Formula; Space group; Functional; Enthalpy of formation [eV/atom]; measured
Cu₃TiTe₂Se₂; No. 35; r2SCAN; -0.52; -
Sr3Ca7Ga4; C2/m; r2SCAN; -0.29; -
K₃Ca₂VF₉; No. 164; r2SCAN+U; -3.49; -
ytterbium oxide; No. 206; r2SCAN; -3.47; formation enthalpy -1814 kJ/mol (C-type (bcc), 298.15 K)
MnIn2F8; C2/m; r2SCAN+U; -2.83; -
BaPd₂Al₉; No. 191; r2SCAN; -0.40; -
Ti₆Sn₂S; No. 189; r2SCAN; -0.66; -
TiNiZn; No. 189; r2SCAN; -0.34; -
Pd₈InSn₂; No. 12; r2SCAN; -0.46; -
Cs₂Li₂NpTe₄; No. 12; r2SCAN+rVV10; -1.29; -
cesium sulfamate; No. 62; r2SCAN; -1.23; -
Co₂Te; No. 63; r2SCAN+rVV10; 0.04; -
C12H38CuO14S8; P-1; r2SCAN+rVV10; -0.48; -
Ba₂YCu₂F₁₁; No. 145; r2SCAN+U; -3.39; -
RbS2AtO8; C2/m; r2SCAN; -1.35; -
Ca₂InGa₂; No. 65; r2SCAN; -0.53; -
Sr₂Pd₄AgGa₃; No. 115; r2SCAN; -0.66; -
C₁₇H₁₆Cl₃N₃O; No. 2; r2SCAN+rVV10; -0.07; -
KGeNbO₅; No. 15; r2SCAN; -2.40; -
Sr5Au2N2; C2/m; r2SCAN+rVV10; -0.67; -
Cu₂ZnGaS₄; No. 121; r2SCAN; -0.67; -
Mg₄Zn₂In₅; No. 10; r2SCAN; -0.09; -
RbAcF4; P4/mmm; r2SCAN; -4.01; -
TiIrSn; Pnma; r2SCAN; -0.47; -